Calculated properties

* rhombohedral InScO3 (R32, no. 155): PBEsol (remark: doubtful: it includes the strain energy of another functional's geometry) enthalpy of formation -2.59 eV atom⁻¹